Computed values

Q: What does PBEsol give for Hf0.5Zr0.5O2:(Sc,W) in the polar Pca2₁ phase, on 6.25% and 3.12% of cation sites respectively (stress-free, one quasi-random Zr15Hf14Sc2WO64 cell, uniform polarization reversal with the polar and spacer layers swapping roles) (remark: not checked against measurements; another path to the same state is lower)?
A: The polarization switching barrier is 86.1 meV per formula unit.

Q: What does r2SCAN ΔSCF on HSE06 geometries give for an O atom (bonded to 1 Ga at 2.05 Å, 2 Zn at 2.05 to 2.13 Å and 1 In at 2.09 Å; 2.9 Å from the defect's centre; 6.2 Å into the amorphous InGaZnO4 from the interface) at an O vacancy with added F (charge +1; 3.5 Å into the amorphous InGaZnO4 from the interface) in a stack of amorphous SiO2 on amorphous InGaZnO4 (model 2) (remark: atoms' shifts narrowly missed their lab check; one small model of the interface)?
A: The E_B(O 1s, with defect) − E_B(O 1s, same atom without defect) is 0.54 eV.

Task: estimate the r2SCAN on HSE06 geometries result for silicon at the aluminum position neighboring zirconium at the aluminum position (Si(Al)–Zr(Al)) in AlN (charge 0, spin 1, about C1 symmetry, nucleus: N with 1 Si at 1.71 Å, 2 Al at 1.86 to 1.92 Å and 1 Zr at 2.18 Å, 2.18 Å from the atom with the most spin) (remark: the sign means little, as η is near 1).
Answer: e²Qq/h (¹⁴N) -1.08 MHz

Q: What does HSE06 ΔSCF on r2SCAN+rVV10 geometries give for a C atom (in C5H7O2; bonded to O and 2 C; one of 2 alike) of reacted acetylacetone (enol) (split into C5H7O2 (on Hf) and H (on O)) on bare amorphous HfO2 (coverage 0.84 per nm²) (remark: not checked against measurements; one small patch, and a learned potential made the glass; other products may be lower; less sure, as electrons probably drifted into a level that the hole pulls down)?
A: The ΔE_B C 1s vs. gas-phase Hacac C bonded to O and 2 C (C–O 1.25 Å, C–C 1.43–1.50 Å) is 0.22 eV.

Q: What does r2SCAN+rVV10 with HSE06 band edges + a hydrogenic model with r2SCAN's band mass give for gold in an interstitial position (Au(i)) in CdTe (in the growth that favours it most, with chemical potentials relative to the elements of 0 eV for Au) (remark: a lower state may be missing; not checked against measurements)?
A: The formation energy in the 0 charge state with the Fermi level at the valence band maximum is 1.85 eV.

Task: estimate the r2SCAN+rVV10 result for the reaction OH* + H2O2 → OOH* + H2O (surface group's replacement) on hydroxylated α-phase Al2O3(0001) at 15.3 bridging OH per nm² (1.37 nm² cell) (remark: so low a frequency is only rough).
Answer: lower bound on the magnitude of the TS imaginary frequency 161 1/cm

Q: What does rev-vdW-DF2//r2SCAN+rVV10 give for the etch step *TaCl2 + *Cl → TaCl3(g) (the Ta is an adatom, and takes Cl from the terrace) on Cl-covered Ta(110) (0.8 Cl atoms per nm² on the terrace) (1.23 nm² cell) (remark: not checked against measurements; a higher saddle may lie on the way; the saddle may be that of another motion)?
A: The activation barrier is 0.72 eV and the overall energy barrier, desorption included (largest energy rise from any state to any later state) is 5.31 eV.

Q: What does LAK + Landauer transport give for Ta at the Σ9 (221)[1-10] symmetric tilt grain boundary in fcc Ir (substituting for Ir, 2.25 solute atoms per nm²) (remark: the same calculation in r2SCAN missed its lab check on pure metals' clean boundaries; may not be converged)?
A: The additional specific resistance due to the solute is 0.153 fΩ m², the specific resistance is 0.828 fΩ m², the ⟨R⟩, average electron reflection probability is 61.5 % and the Landauer conductance per unit area is 0.7425 ×10¹⁵ S/m².

Q: What does r2SCAN+rVV10 give for oxygen at the tellurium position (O(Te)) in rhombohedral GeTe?
A: The Bader charge of the O atom in charge state -3 is -1.29 e and the Bader charge of the O atom in charge state -4 is -1.31 e.

Task: estimate the r2SCAN+rVV10 result for the band of the O-H stretch of hydrogen-bonded OH2 bonded to Mg (one mode per cell) at the reacting site before the step Mg-O-H* + HfCl4 → Mg-O-HfCl3* + HCl (earlier: MgCp2 binds at O-H and loses Cp as CpH, then H2O replaces the grafted group's Cp with OH, releasing CpH) on α-cristobalite SiO2(101) with a single-silanol density of 4.9 nm⁻² (1.6 nm² cell) (remark: not checked against measurements; other bonds also changed, which the equation doesn't show).
Answer: per-cell infrared absorption intensity for light polarized normal to the surface 200 km/mol

Q: What does r2SCAN give for beryllium at the gallium position neighboring nitrogen at the arsenic position (Be(Ga)–N(As)) in GaAs (charge -1, C3v symmetry, local vibrational mode: the 4th highest of 4, 2-fold degenerate)?
A: The harmonic vibrational wavenumber is 353 1/cm and the localised-mode wavenumber in the harmonic approximation for ¹⁵N rather than ¹⁴N on the defect's N site is 351 1/cm.

Q: What does RPBE//rev-vdW-DF2 give for splitting of Ru(C6H6)* into Ru* and C6H6* on Al-terminated RuAl(100) precovered by 9.3 Al per square nanometre (1.07 nm² cell) (remark: only an estimate, as no saddle converged)?
A: The E_TS − E_IS, with the adsorbed reactant as initial state is 0.88 eV and the transition-state energy relative to the separately adsorbed products is 0.23 eV.

Q: What does rev-vdW-DF2//r2SCAN+rVV10 give for the etch step (*Si)2(*SiCl)CCl + HCl(g) → (*Si)2CHCl + *SiCl2 (HCl breaking the C-Si dimer bond; C in place of the reacting Si atom) on silicon (100) surface in the 2×1 reconstruction with one chlorine atom at each end of every dimer (1.18 nm² cell) (remark: r2SCAN+rVV10 missed its lab check on barriers; a lower path may exist)?
A: The ΔE‡ relative to the adsorbed reactants is 1.66 eV, the transition-state energy minus the sum of the isolated reactant energies is 1.52 eV, the reverse barrier is 2.78 eV and the effective barrier (largest energy rise from an earlier to a later state along the pathway) is 1.66 eV.

Q: What does r2SCAN give for an O atom (bonded to 2 In, 1 Ga and 1 Zn; 3.16 Å from the defect) at an O vacancy (charge +2; the missing O was bonded to 3 In and 1 Zn; nearest metals In at 2.1 Å, In at 2.4 Å, In at 2.7 Å, Zn at 2.8 Å and Zn at 3.4 Å) in amorphous InGaZnO_x (In/Ga/Zn molar ratio 2/1/3) (remark: not checked against measurements; a learned potential made the glass; includes a lasting rearrangement of the glass; without the cell's charged background, about 0.2 eV higher per unit of positive charge; with the core hole its sign may differ)?
A: The O 1s XPS binding energy shift (initial-state approximation) referenced to the mean of all O sites in the defect-free film is 0.65 eV and the change in the atom's initial-state O 1s binding energy on introducing the defect is 0.32 eV.

Task: estimate the LAK on r2SCAN geometries result for a Zn atom (bonded to 5 O; to 4 O without the defect; 2.95 Å from the defect) at interstitial H (charge -1; as a hydroxyl; nearest metals Ga at 2.4 Å, Ga at 2.6 Å, Zn at 2.6 Å, Ga at 2.7 Å and Zn at 2.9 Å) in amorphous Ga-Zn-O with Ga:Zn = 5:1 (remark: such values missed their lab check; a learned potential made the glass; metals trap two of the electrons; includes a lasting rearrangement of the glass; the sign means little, as η is near 1).
Answer: ⁶⁷Zn quadrupole coupling constant (C_Q) -19.9 MHz

Q: What does ωB97X-D3(BJ) give for the transition state of the gas-phase abstraction Al(C2H5)3 + H → Al(CH3CH)(C2H5)2 + H2 (doublet path)?
A: The distance between the C and H atoms of the bond being broken is 1.29 Å, the Mayer bond order (MBO) of the C–H bond being broken is 0.53, the H–H distance of the bond being formed is 1.02 Å and the Mayer bond order of the forming H-H bond is 0.38.